Calculated properties

## HfMo5Ga2 (P-4m2, No. 115)
DFT (PBEsol) results
electronic density of states near the Fermi level (within about 0.2 eV): 0.584 states/eV per atom
Hill-averaged shear modulus G_H: 106.3 GPa
VRH Young's modulus: 274.5 GPa
elastic tensor component C11: 419.6 GPa
elastic tensor component C12: 125.3 GPa
elastic tensor component C13: 126.8 GPa

## barium disilicide (BaSi2) (P6/mmm, No. 191)
WC results
electronic density of states near the Fermi level (within about 0.2 eV): 0.585 states/eV per atom
avg. Fermi velocity v_F: 5.667 10⁵ m/s

## hcp Pd (P63/mmc)
vdW-DF3-opt1 results
electronic density of states near the Fermi level (within about 0.2 eV): 2.393 states/eV per atom

## W2RuNi (Pmm2, No. 25), +2% uniaxial strain along [001], other dimensions held
AM05 results
remark: doubtful: the average over energy may be far from the value at the Fermi level itself, and can even change the other way
electronic density of states near the Fermi level (within about 0.2 eV): 0.934 states/eV per atom

## BaVNiP2 (I-4m2, No. 119), +1.6% biaxial strain in the (110) plane
mTASK results
electronic density of states near the Fermi level (within about 0.2 eV): 0.312 states/eV per atom
spin polarization near E_F: 14.15 %
largest atomic spin magnetic moment: 1.793 μ_B

## Zr3SiSe (Cmcm, No. 63), +2.4% biaxial strain in the (001) plane
DFT-LDA results
electronic density of states near the Fermi level (within about 0.2 eV): 0.760 states/eV per atom

## B2 iron monosilicide
rev-vdW-DF2 results
electronic density of states near the Fermi level (within about 0.2 eV): 0.374 states/eV per atom
avg. Fermi velocity v_F: 1.699 10⁵ m/s

## SrZn2Ag3 (P6/mmm, No. 191), on the lattice of SrMg2Ag3
DFT (r2SCAN) results
electronic density of states near the Fermi level (within about 0.2 eV): 0.295 states/eV per atom
orientationally averaged unscreened plasma frequency: 5.995 eV
bare in-plane plasma frequency ω_p,ab: 4.993 eV
ω_p ∥ c: 7.613 eV
orientationally averaged ρλ figure of merit: 14.25 10⁻¹⁶ Ω m²
ρ_0λ within the basal plane: 18.80 10⁻¹⁶ Ω m²

## chromium phosphide (CrP) (Cmcm, No. 63)
DFT (r2SCAN) results
electronic density of states near the Fermi level (within about 0.2 eV): 0.849 states/eV per atom
avg. Fermi velocity v_F: 2.708 10⁵ m/s

## ZnAl (R-3m, No. 166)
vdW-DF-cx results
electronic density of states near the Fermi level (within about 0.2 eV): 0.329 states/eV per atom

## Sn2Cd3SeTe4 (R-3m, No. 166), on the lattice of Sn2Ge3SeTe4
rVV10 results
remark: doubtful
electronic density of states near the Fermi level (within about 0.2 eV): 0.261 states/eV per atom

## Ba2AuO3 (Immm, No. 71)
vdW-DF-cx results
electronic density of states near the Fermi level (within about 0.2 eV): 0.075 states/eV per atom

## MgRh5 (P-62m, No. 189), +2% biaxial strain in the (0001) plane
hybrid DFT (HSE06) results
electronic density of states near the Fermi level (within about 0.2 eV): 0.627 states/eV per atom
E_strain: 13.90 meV/atom
average in-plane normal stress (+ tensile, − compressive): 7.747 GPa

## TiRhCuGa (F-43m, No. 216)
revTPSS results
electronic density of states near the Fermi level (within about 0.2 eV): 0.800 states/eV per atom
avg. Fermi velocity v_F: 2.842 10⁵ m/s

## Ru3Ni2Al5 (P4/mmm, No. 123)
DFT (PBEsol) results
electronic density of states near the Fermi level (within about 0.2 eV): 0.566 states/eV per atom
Hill-averaged shear modulus G_H: 102.5 GPa
VRH Young's modulus: 262.0 GPa
elastic tensor component C11: 287.2 GPa
elastic tensor component C12: 157.9 GPa
elastic tensor component C13: 138.5 GPa

## ScAg5 (F-43m, No. 216)
DFT (PBEsol) results
electronic density of states near the Fermi level (within about 0.2 eV): 0.608 states/eV per atom
Hill-averaged shear modulus G_H: 33.32 GPa
VRH Young's modulus: 90.59 GPa
elastic tensor component C11: 142.7 GPa
elastic tensor component C12: 89.88 GPa
elastic tensor component C44: 38.93 GPa

## CaAu5 (P6/mmm, No. 191)
MS-B86bl results
electronic density of states near the Fermi level (within about 0.2 eV): 0.313 states/eV per atom

## CuAu-type NbIr, -1.6% biaxial strain in the (110) plane
DFT (r2SCAN) results
electronic density of states near the Fermi level (within about 0.2 eV): 0.751 states/eV per atom
avg. Fermi velocity v_F: 6.453 10⁵ m/s
E_strain: 8.012 meV/atom
average in-plane normal stress (+ tensile, − compressive): -5.127 GPa

## BaZnSi3 (I-4m2), on the lattice of BaZnAl3
DFT (r2SCAN) results
electronic density of states near the Fermi level (within about 0.2 eV): 0.387 states/eV per atom
orientationally averaged unscreened plasma frequency: 4.461 eV
bare in-plane plasma frequency ω_p,ab: 4.961 eV
ω_p ∥ c: 3.239 eV
orientationally averaged ρλ figure of merit: 18.28 10⁻¹⁶ Ω m²
ρ_0λ within the basal plane: 15.71 10⁻¹⁶ Ω m²

## TaAlRu3 (Cmcm, No. 63)
DFT (PBEsol) results
electronic density of states near the Fermi level (within about 0.2 eV): 0.638 states/eV per atom
Hill-averaged shear modulus G_H: 112.6 GPa
VRH Young's modulus: 295.7 GPa
Poisson's ratio (Voigt–Reuss–Hill average): 0.313
polycrystalline P-wave velocity: 5.893 km/s
polycrystalline transverse sound velocity: 3.077 km/s

## Ir2RhZn (I-4m2, No. 119)
HSEsol results
electronic density of states near the Fermi level (within about 0.2 eV): 0.440 states/eV per atom
avg. Fermi velocity v_F: 5.474 10⁵ m/s

## TaBSe (R-3m, No. 166)
HSE06+D3(BJ) results
electronic density of states near the Fermi level (within about 0.2 eV): 0.156 states/eV per atom
Hill-averaged shear modulus G_H: 81.99 GPa
VRH Young's modulus: 195.1 GPa
elastic tensor component C11: 331.4 GPa
elastic tensor component C12: 64.21 GPa
elastic tensor component C13: 25.40 GPa

## ZrRuZnIn (F-43m, No. 216), on the lattice of ZrCoZnIn
r2SCAN-L results
electronic density of states near the Fermi level (within about 0.2 eV): 0.808 states/eV per atom
avg. Fermi velocity v_F: 3.206 10⁵ m/s

## YScCu2Ga2 (P-3m1)
DFT-LDA results
electronic density of states near the Fermi level (within about 0.2 eV): 0.499 states/eV per atom

## Sn4Si3C (P3m1)
DFT (r2SCAN) results
electronic density of states near the Fermi level (within about 0.2 eV): 0.084 states/eV per atom

## PtZrSe3Te (P3m1, No. 156), on the lattice of HfZrSe3Te
hybrid DFT (HSE06) results
electronic density of states near the Fermi level (within about 0.2 eV): 0.078 states/eV per atom

## W2AuPd3 (Pmm2, No. 25), +1.6% uniaxial strain along [001]
DFT (r2SCAN) results
electronic density of states near the Fermi level (within about 0.2 eV): 0.512 states/eV per atom
E_strain: 3.596 meV/atom
σ (uniaxial, tension positive): 4.607 GPa

## Nb2WTiC4 (P3m1, No. 156)
r2SCAN+SOC results
electronic density of states near the Fermi level (within about 0.2 eV): 0.512 states/eV per atom

## Au6In (P4/mmm)
HISS+SOC results
electronic density of states near the Fermi level (within about 0.2 eV): 0.247 states/eV per atom

## NbRu2CN2 (Amm2, No. 38)
HISS+SOC results
electronic density of states near the Fermi level (within about 0.2 eV): 0.250 states/eV per atom

## Nb4B2SnTe (P-6m2)
r2SCAN+SOC results
electronic density of states near the Fermi level (within about 0.2 eV): 0.378 states/eV per atom

## RhNiP (P-62m)
DFT (PBEsol) results
electronic density of states near the Fermi level (within about 0.2 eV): 0.476 states/eV per atom